First-principles data

formula & space group & system & functional & remark & result \\
\hline
HgZn5Se6 & P3m1 & - & Stillinger-Weber (force field) & - & lowest Γ-point phonon frequency excluding acoustic modes (imaginary reported as negative) 29.62 cm⁻¹ \\
BaCaSe2 & P63/mmc & - & DFT (r2SCAN) & without LO-TO splitting & ω$_{max}$(Γ) 243 cm⁻¹ \\
In3Ga5P2As6 & R3m & +0.8% biaxial strain in the (0001) plane & DFT (r2SCAN) & - & lattice parameter a 4.116 angstrom; cell parameter along the c axis 80.15 angstrom; density ρ 5.101 g/cm³; ⟨d$_{NN}$⟩ 2.475 angstrom; shortest center-to-vertex distance in the In coordination polyhedron 2.556 angstrom; maximum distance from In to its first-shell neighbors 2.639 angstrom \\
AuCu2AsTe4 & I-42m & - & hybrid DFT (HSE06) & - & ΔE$_f$ -0.1 eV per atom \\